## (001) orthorhombic TaNb2Si6 surface (space group C222), d_slab = 19.7 Å
WC results
density of states within about 0.2 eV of the Fermi level: 0.536 states/eV per atom